Calculated properties

Hf4NiSi [I422]; DFT-r2SCAN; width of hyperbolic range 0.00 eV; mean interband ε2 from 800 to 2500 nm 51
Sn$_{2}$RuTh$_{6}$ [P$\bar{6}$2m, no. 189]; DFT-r2SCAN; width of hyperbolic range 0.00 eV; mean interband ε2 from 800 to 2500 nm 69
GaPt$_{2}$Y$_{2}$ [Immm, no. 71]; DFT-r2SCAN; width of hyperbolic range 0.00 eV; mean interband ε2 from 800 to 2500 nm 28
Zn$_{5}$Cu$_{6}$Ni [Immm, no. 71]; DFT-r2SCAN; width of hyperbolic range 0.00 eV; mean interband ε2 from 800 to 2500 nm 31
Rh$_{2}$RuCo [P4/mmm, no. 123]; DFT-r2SCAN; width of hyperbolic range 0.00 eV; mean interband ε2 from 800 to 2500 nm 94
Ga$_{4}$In$_{3}$ZnBa$_{2}$ [P$\bar{4}$m2, no. 115]; DFT-r2SCAN; width of hyperbolic range 0.00 eV; mean interband ε2 from 800 to 2500 nm 27
Mg6AgIn5 [Cmmm]; DFT-r2SCAN; width of hyperbolic range 0.00 eV; mean interband ε2 from 800 to 2500 nm 32
MgSn5 [C2/m]; DFT-r2SCAN; width of hyperbolic range 0.00 eV; mean interband ε2 from 800 to 2500 nm 91
Rh$_{3}$Ca$_{2}$Si [R$\bar{3}$m, no. 166]; DFT-r2SCAN; width of hyperbolic range 0.00 eV; mean interband ε2 from 800 to 2500 nm 32
V4W4Cr [I4/mmm]; DFT-r2SCAN; width of hyperbolic range 0.00 eV; mean interband ε2 from 800 to 2500 nm 37
TiZrN$_{2}$ [P4/mmm, no. 123]; DFT-r2SCAN; width of hyperbolic range 0.00 eV; mean interband ε2 from 800 to 2500 nm 3.8
PbTl$_{8}$ [I4/mmm, no. 139]; DFT-r2SCAN; width of hyperbolic range 0.00 eV; mean interband ε2 from 800 to 2500 nm 32
Zr2MnAl [P4/mmm]; DFT-r2SCAN; width of hyperbolic range 0.00 eV; mean interband ε2 from 800 to 2500 nm 48
Ca6Ag5Ge [Cmmm]; DFT-r2SCAN; width of hyperbolic range 0.00 eV; mean interband ε2 from 800 to 2500 nm 37
ZnPtY [P$\bar{6}$2m, no. 189]; DFT-r2SCAN; width of hyperbolic range 0.00 eV; mean interband ε2 from 800 to 2500 nm 44
Zn$_{4}$LaSr [P6/mmm, no. 191]; DFT-r2SCAN; width of hyperbolic range 0.00 eV; mean interband ε2 from 800 to 2500 nm 31
Al$_{11}$Ba$_{3}$ [Immm, no. 71]; DFT-r2SCAN; width of hyperbolic range 0.00 eV; mean interband ε2 from 800 to 2500 nm 43
Zr$_{3}$SbN [Cmcm, no. 63]; DFT-r2SCAN; width of hyperbolic range 0.00 eV; mean interband ε2 from 800 to 2500 nm 36
AgPd$_{3}$ [I4/mmm, no. 139]; DFT-r2SCAN; width of hyperbolic range 0.00 eV; mean interband ε2 from 800 to 2500 nm 52
Ir$_{9}$HfSc$_{2}$ [P4/mmm, no. 123]; DFT-r2SCAN; width of hyperbolic range 0.00 eV; mean interband ε2 from 800 to 2500 nm 51
ZnRh$_{2}$CaSr [Imm2, no. 44]; DFT-r2SCAN; width of hyperbolic range 0.00 eV; mean interband ε2 from 800 to 2500 nm 24
In$_{4}$PdY [Cmcm, no. 63]; DFT-r2SCAN; width of hyperbolic range 0.00 eV; mean interband ε2 from 800 to 2500 nm 45
In$_{8}$Pd$_{6}$Mg [R$\bar{3}$, no. 148]; DFT-r2SCAN; width of hyperbolic range 0.00 eV; mean interband ε2 from 800 to 2500 nm 19
Sn$_{8}$Ni$_{3}$Mg$_{4}$ [P$\bar{4}$m2, no. 115]; DFT-r2SCAN; width of hyperbolic range 0.00 eV; mean interband ε2 from 800 to 2500 nm 53
AlZn$_{2}$AuBa [Imm2, no. 44]; DFT-r2SCAN; width of hyperbolic range 0.00 eV; mean interband ε2 from 800 to 2500 nm 36
Ni$_{3}$Co$_{5}$ [Cmmm, no. 65]; DFT-r2SCAN; width of hyperbolic range 0.00 eV; mean interband ε2 from 800 to 2500 nm 37
Au$_{4}$MgSc$_{3}$ [R$\bar{3}$m, no. 166]; DFT-r2SCAN; width of hyperbolic range 0.00 eV; mean interband ε2 from 800 to 2500 nm 31
Mg14SnSi [P-6m2]; DFT-r2SCAN; width of hyperbolic range 0.00 eV; mean interband ε2 from 800 to 2500 nm 77
ZnRhBa$_{2}$N [P4/mmm, no. 123]; r²SCAN+rVV10; width of hyperbolic range 0.00 eV; mean interband ε2 from 800 to 2500 nm 22
SnZnAg [C2/m, no. 12]; DFT-r2SCAN; width of hyperbolic range 0.00 eV; mean interband ε2 from 800 to 2500 nm 47
AgGa3Al [Pmma]; DFT-r2SCAN; width of hyperbolic range 0.00 eV; mean interband ε2 from 800 to 2500 nm 86
Zn$_{2}$Ag$_{3}$Ba$_{2}$ [C2/m, no. 12]; DFT-r2SCAN; width of hyperbolic range 0.00 eV; mean interband ε2 from 800 to 2500 nm 34